Computed values

CoSi in P2$_{1}$3, #198, isolated 0.62 nm thick (110) slab, 12 layers, Si on both surfaces, cut plane 0.58 Å above the next Co/Si layer, 3.7 O per nm² as an ordered adlayer on the top surface by DFT (r2SCAN) (remark: magnetic here, unlike the bulk, perhaps spuriously; functionals differ widely on its moments) => max. site magnetic moment 1.06 Bohr magnetons, lowest signed atom-resolved magnetic moment (positive along the largest moment) -0.03 Bohr magnetons, Σμ_i over all atoms in the 17-atom cell 4.42 Bohr magnetons
AlOs in Pm$\bar{3}$m, #221, isolated 0.45 nm thick (100) slab, 3-atomic-layer slab with two Al-terminated surfaces by PBEsol on rescaled r2SCAN geometries (remark: the relaxation wasn't fully converged) => max. site magnetic moment 0.14 Bohr magnetons, lowest signed atom-resolved magnetic moment (positive along the largest moment) 0.03 Bohr magnetons, Σμ_i over all atoms in the 3-atom cell 0.20 Bohr magnetons